Computed values

amorphous In-Ga oxide (In:Ga = 2:1), In atom (bonded to 5 O at 2.06 to 2.27 Å), defect-free, quenched sample 5 by HSE06 on r2SCAN geometries (remark: such values missed their lab check, which had only other elements; a learned potential made the glass) -> quadrupole coupling C_Q of ¹¹⁵In 124 MHz
amorphous oxide with a metal composition of In:Ga:Zn = 2:1:1, In atom (bonded to 6 O; 3.63 Å from the defect) at interstitial H (charge -1; as a hydroxyl; nearest metals Ga at 2.4 Å, In at 2.5 Å, Ga at 2.7 Å, Zn at 2.7 Å and In at 2.7 Å) by DFT-r2SCAN (remark: such values missed their lab check, which had only other elements; a learned potential made the glass; metals trap two of the electrons, and in HSE06 such forms are almost never as stable as charge +1; includes a lasting rearrangement of the glass) -> quadrupole coupling C_Q of ¹¹⁵In 43 MHz, field-gradient asymmetry η 0.85
amorphous In-Ga-Zn oxide (In:Ga:Zn = 1:3:2), In atom (with a share of the trapped electrons; neighbours O at 2.15, 2.16 and 2.35 Å; nearest metal Ga at 2.74 Å; 1.79 Å from the defect) at an O vacancy (charge 0; the missing O was bonded to 1 In and 2 Ga; nearest metals Ga at 1.8 Å, In at 1.8 Å, Ga at 2.8 Å, Ga at 3.3 Å and Zn at 3.3 Å) by HSE06 on r2SCAN geometries (remark: such values missed their lab check, which had only other elements; a learned potential made the glass) -> quadrupole coupling C_Q of ¹¹⁵In 323 MHz, field-gradient asymmetry η 0.73
amorphous In-Zn oxide (In:Zn = 5:1), In atom (bonded to 6 O; 3.83 Å from the defect) (the lower in coupling of 2 such) at an O vacancy holding one H (charge +1; as H on metal; the missing O was bonded to 2 In and 1 Zn; nearest metals Zn at 1.9 Å, In at 2.2 Å, In at 2.6 Å, Zn at 2.7 Å and In at 3.3 Å) by HSE06 on r2SCAN geometries (remark: such values missed their lab check, which had only other elements; a learned potential made the glass; includes a lasting rearrangement of the glass; the sign means little, as η is near 1) -> quadrupole coupling C_Q of ¹¹⁵In 127 MHz
In2O3 in the amorphous phase, In atom (bonded to 5 O at 2.03 to 2.20 Å), undefected host, quenched structure no. 7 by HSE06 on r2SCAN geometries (remark: such values missed their lab check, which had only other elements; a learned potential made the glass) -> quadrupole coupling C_Q of ¹¹⁵In 273 MHz
amorphous oxide with a metal composition of In:Ga:Zn = 5:1:3, In atom (bonded to 6 O; 3.69 Å from the defect) at an O vacancy (charge +2; the missing O was bonded to 3 In and 1 Zn; nearest metals Zn at 2.2 Å, In at 2.4 Å, In at 2.5 Å, In at 2.6 Å and In at 3.0 Å) by HSE06 on r2SCAN geometries (remark: such values missed their lab check, which had only other elements; a learned potential made the glass) -> quadrupole coupling C_Q of ¹¹⁵In -142 MHz
amorphous In-Zn-O with In:Zn = 2:1, In atom (bonded to 6 O at 2.11 to 2.48 Å), undefected host, quenched structure no. 8 by DFT-r2SCAN (remark: such values missed their lab check, which had only other elements; a learned potential made the glass) -> quadrupole coupling C_Q of ¹¹⁵In 157 MHz, field-gradient asymmetry η 0.40
amorphous oxide with a metal composition of In:Ga:Zn = 1:3:6, In atom (bonded to 5 O; 3.01 Å from the defect) at an O vacancy (charge 0; the missing O was bonded to 3 In and 1 Zn; nearest metals In at 2.0 Å, Zn at 2.4 Å, In at 2.5 Å, In at 2.5 Å and In at 3.0 Å) by LAK on r2SCAN geometries (remark: such values missed their lab check, which had only other elements; a learned potential made the glass; it may ionize in a larger cell) -> quadrupole coupling C_Q of ¹¹⁵In -180 MHz